{"formula": "Ta4Pt", "sg": "I4/m", "case": "(100) surface, 10.6 Å film", "xc": "LDA", "average DOS within approximately ±0.2 eV of the Fermi level [states/eV per atom]": 0.814}
{"formula": "SrNiCu2 intermetallic", "sg": "R3m", "xc": "AM05", "average DOS within approximately ±0.2 eV of the Fermi level [states/eV per atom]": 0.447, "average electron speed at the Fermi level [10⁵ m/s]": 5.440}
{"formula": "Hf3RuZn2 intermetallic", "sg": "P4/mmm", "case": "(110) surface, 6.9 Å slab", "xc": "HSE06", "average DOS within approximately ±0.2 eV of the Fermi level [states/eV per atom]": 0.832}
{"formula": "BaAl2Sn2 intermetallic", "sg": "I4/mmm", "case": "(100) surface, 7.0 Å slab", "xc": "r2SCAN", "remark": "doubtful", "average DOS within approximately ±0.2 eV of the Fermi level [states/eV per atom]": 0.407}
{"formula": "Y5Ru4Ga intermetallic", "sg": "P4/mmm", "case": "(110) surface, 9.6 Å slab", "xc": "PBEsol", "remark": "doubtful", "average DOS within approximately ±0.2 eV of the Fermi level [states/eV per atom]": 0.869}
{"formula": "TaCo4Ga3 intermetallic", "sg": "I4/mmm", "xc": "r2SCAN+rVV10", "average DOS within approximately ±0.2 eV of the Fermi level [states/eV per atom]": 0.284, "spin polarisation near the Fermi level [%]": 15.41, "largest atomic spin magnetic moment [μB]": 0.816}
{"formula": "lanthanum cobalt oxide (LaCoO3)", "sg": "Pnma", "case": "(100) surface, 8.0 Å slab", "xc": "r2SCAN", "average DOS within approximately ±0.2 eV of the Fermi level [states/eV per atom]": 0.226, "spin polarisation near the Fermi level [%]": -56.27, "largest atomic spin magnetic moment [μB]": 2.202}
{"formula": "Mg4La2PtPd intermetallic", "sg": "Amm2", "xc": "HSE06", "average DOS within approximately ±0.2 eV of the Fermi level [states/eV per atom]": 0.444}
{"formula": "hafnium vanadium nitride (Hf2VN3)", "sg": "P-3m1", "xc": "HSE12+SOC", "remark": "doubtful", "average DOS within approximately ±0.2 eV of the Fermi level [states/eV per atom]": 0.342}
{"formula": "IrCu3Al6", "case": "(11-20) film, about 8 Å thick, with Ga for the outermost Al", "xc": "PBEsol", "average DOS within approximately ±0.2 eV of the Fermi level [states/eV per atom]": 0.273}
{"formula": "zirconium titanium tin telluride (Zr2TiSnTe8)", "sg": "P2/m", "case": "two-dimensional structure, 1 ML", "xc": "TM", "average DOS within approximately ±0.2 eV of the Fermi level [states/eV per atom]": 0.272}
{"formula": "CaZn2Si2", "sg": "I4/mmm", "case": "(100) surface, 8.3 Å film", "xc": "LDA", "remark": "doubtful", "average DOS within approximately ±0.2 eV of the Fermi level [states/eV per atom]": 0.309}
{"formula": "Sc4Co2Cu intermetallic", "sg": "R-3m", "case": "(0001) surface, 7.0 Å slab", "xc": "PBEsol", "average DOS within approximately ±0.2 eV of the Fermi level [states/eV per atom]": 0.942}
{"formula": "IrSn4 intermetallic", "case": "film, in (100) orientation,, thickness ≈ 13 Å, Ga substituted for the outermost Sn", "xc": "PBEsol", "remark": "doubtful", "average DOS within approximately ±0.2 eV of the Fermi level [states/eV per atom]": 0.547}
{"formula": "lanthanum gold zinc silicide (La2AuZnSi2)", "sg": "P-6m2", "case": "(11-20) surface, 10.6 Å slab", "xc": "HSEsol", "average DOS within approximately ±0.2 eV of the Fermi level [states/eV per atom]": 0.483}
{"formula": "hafnium silicide (Hf3Si)", "sg": "Pm-3m", "case": "(111) surface, 4.9 Å slab", "xc": "r2SCAN+SOC", "average DOS within approximately ±0.2 eV of the Fermi level [states/eV per atom]": 1.395}
{"formula": "Zr2Co2Sn intermetallic", "sg": "P4/mbm", "case": "(100) surface, 7.1 Å slab", "xc": "MGGAC", "average DOS within approximately ±0.2 eV of the Fermi level [states/eV per atom]": 0.862}
{"formula": "tantalum tin sulfide (TaSn2S6)", "sg": "C2/m", "case": "two-dimensional structure, 1 ML", "xc": "rVV10", "average DOS within approximately ±0.2 eV of the Fermi level [states/eV per atom]": 0.209}
{"formula": "calcium copper phosphide (CaCu4P2)", "sg": "P42/mnm", "case": "(001) surface, 5.6 Å slab", "xc": "SOGGA", "average DOS within approximately ±0.2 eV of the Fermi level [states/eV per atom]": 0.335}
{"formula": "Au2Cu intermetallic", "sg": "P-62m", "case": "(10-10) surface, 19.5 Å slab", "xc": "vdW-DF3-opt1", "average DOS within approximately ±0.2 eV of the Fermi level [states/eV per atom]": 0.300}
{"formula": "Sr3Au4Cu2 intermetallic", "sg": "C2/m", "case": "(110) surface, 8.3 Å slab", "xc": "r2SCAN+D3(BJ)-ATM+SOC", "average DOS within approximately ±0.2 eV of the Fermi level [states/eV per atom]": 0.373}
{"formula": "ruthenium nitride (RuN2)", "sg": "Pnnm", "case": "(100) surface, 6.1 Å slab", "xc": "HSEsol+SOC", "average DOS within approximately ±0.2 eV of the Fermi level [states/eV per atom]": 0.422}
{"formula": "Ta3Al intermetallic", "case": "film, in (010) orientation,, around 10 Å in thickness, indices relative to the ordered structure's axes, outermost Al exchanged for Ga", "xc": "HSE12", "average DOS within approximately ±0.2 eV of the Fermi level [states/eV per atom]": 0.446}
{"formula": "MgZnIn", "sg": "P-6m2", "xc": "r2SCAN", "average DOS within approximately ±0.2 eV of the Fermi level [states/eV per atom]": 0.330, "average electron speed at the Fermi level [10⁵ m/s]": 12.52}